Calculated properties

With r²SCAN+rVV10, we obtain for CrSCl in Pmma a net spin moment of 0.0 μB/atom.
With r²SCAN+U, we obtain for CdMn2O3 in Imm2 a max. atomic moment of 4.01 μ_B, a volume magnetization μ<sub>0M</sub> of 0.00 T and a FM stabilisation energy against the most favourable competing order of -91.4 meV per magnetic atom.
With r²SCAN, we obtain for LiMnRhO<sub>4</sub> in Imma a net spin moment of 0.0 μB/atom.
Calculations on Na<sub>2</sub>FeSiS<sub>4</sub> in I222 with r²SCAN yield an E<sub>f</sub> of -1.0 eV atom⁻¹.
With GGA-PBE, we obtain for double perovskite La<sub>2</sub>NiOsO<sub>6</sub> a net spin moment of 0.0 μB/atom.
Calculations on ReIrGa<sub>2</sub>Al<sub>2</sub> in F222 with r²SCAN yield an E<sub>f</sub> of -0.5 eV atom⁻¹.
With r²SCAN+rVV10, we obtain for HoScO<sub>2</sub>Br<sub>2</sub> in Pmmn a G of 27 GPa and an E of 66 GPa.
Calculations on Rb2CdO2 in Pbcn with r²SCAN+rVV10 yield a net spin moment of 0.0 μB/atom.
Calculations on Cs<sub>3</sub>NiGe<sub>5</sub> in R32 with r²SCAN yield a volume per atom of 31 Å^3/atom.
With r²SCAN, we obtain for Ca<sub>2</sub>MoRu<sub>3</sub>B<sub>4</sub> in P2/m a computed band gap E<sub>g</sub> of 0.0 eV.
With r²SCAN, we obtain for CsVSe<sub>2</sub> in P-1 a net spin moment of 0.0 μB/atom.
With r²SCAN, we obtain for LiBaNbO4 in I-4 a mass density of 4.32 g/cm^3, a formation energy with respect to competing phases of 79 meV per atom and a cohesive energy of 5.98 eV atom⁻¹.
Calculations on K2BaO2 in P-3m1 with r²SCAN+rVV10 yield an E<sub>f</sub> of -1.8 eV atom⁻¹.
With r²SCAN, we obtain for PdSnF<sub>8</sub> in Imm2 an E<sub>f</sub> of -2.0 eV atom⁻¹.
With r²SCAN+U, we obtain for Cd2FeO4 in C2/c a max. atomic moment of 3.33 μ_B, a volume magnetization μ<sub>0M</sub> of 0.00 T and a FM stabilisation energy against the most favourable competing order of -31.1 meV per magnetic atom.
With r²SCAN, we obtain for KFeCuAs<sub>2</sub> in I-4m2 a net spin moment of 0.0 μB/atom.
With r²SCAN, we obtain for Li4SrAs2 in R-3m a mass density of 3.28 g/cm^3, a formation energy with respect to competing phases of -12 meV per atom and a cohesive energy of 2.98 eV atom⁻¹.
With r²SCAN+rVV10, we obtain for Ta<sub>2</sub>SeI<sub>6</sub> in P-1 a computed band gap E<sub>g</sub> of 0.6 eV.
With r²SCAN+D3, we obtain for BaSbCl in Pnma a volume per atom of 32 Å^3/atom.
With r²SCAN+rVV10, we obtain for LuAgS<sub>2</sub> in R-3m an E<sub>f</sub> of -1.5 eV atom⁻¹.
With GGA-PBE, we obtain for SrLu2O4 in Cmcm an E<sub>f</sub> of -3.3 eV atom⁻¹.
With r²SCAN+U, we obtain for trirutile LiFe<sub>2</sub>F<sub>6</sub> in P4<sub>2</sub>nm a net spin moment of 0.0 μB/atom.
With the learned potential PET-OMat (on structures that it relaxed and DFT didn't), we obtain for ScCo3B2 in P6/mmm (ion: B, by: vacancy) a B vacancy migration barrier from a machine-learned potential of 1.81 eV and a B vacancy migration barrier for 3D diffusion (machine-learning potential) of 3.80 eV.
With r²SCAN+rVV10, we obtain for cobaltkieserite (CoSO<sub>4</sub>·H<sub>2</sub>O) a mass density of 3.34 g/cm^3, a formation energy with respect to competing phases of -24 meV per atom and a cohesive energy of 4.36 eV atom⁻¹. Experiment gives it a density of 3.075 g/cm³.
With r²SCAN+rVV10, we obtain for BaBiTeS<sub>2</sub> in P2<sub>1</sub>/m a volume per atom of 30 Å^3/atom.
Calculations on Pt3Hg2Zn in P4/mmm (no spin) with r²SCAN yield a mass density of 17.71 g/cm^3, a cohesive energy of 3.46 eV atom⁻¹ and a DOS(E<sub>F</sub>) of 0.26 per eV per atom.
With r²SCAN+rVV10, we obtain for TiSnS<sub>3</sub> in P2<sub>1</sub>/m a computed band gap E<sub>g</sub> of 0.6 eV.
With r²SCAN, we obtain for TiCoAs in Pnma a volume per atom of 13 Å^3/atom.
With r²SCAN+rVV10, we obtain for Na<sub>8</sub>Li<sub>25</sub>F<sub>33</sub> in P-3m1 a volume per atom of 9 Å^3/atom.
Calculations on MnOF in I-42d with r²SCAN+U yield a volume per atom of 11 Å^3/atom.
Calculations on LiMgPtSb in F-43m with GGA-PBE yield an E<sub>f</sub> of -0.6 eV atom⁻¹.
Calculations on Sr2FeTiO6 in R-3m (element: Fe) with PBEsol+U+V (U and V by linear response) yield a largest atomic magnetic moment from PBEsol+U+V of 3.88 μ_B.